DFT (LDA) gives Nb₃Cu₂S₆Te (Amm2) a DOS near EF (about ±0.4 eV) of 0.418 states/eV per atom.